First-principles data

LAK on r2SCAN geometries gives an O atom (bonded to 1 In and 2 Ga; to 1 In, 2 Ga and 1 Zn without the defect; 1.89 Å from the defect) at interstitial H (charge +1; as a hydroxyl; nearest metals In at 2.6 Å, In at 2.7 Å, In at 2.8 Å, Ga at 2.8 Å and Zn at 2.9 Å) in a-InGaZnO4 (cooling rate 270 K/ps) (remark: such values missed their lab check; a learned potential made the glass; includes a lasting rearrangement of the glass) a C_Q(¹⁷O) of 4.41 MHz.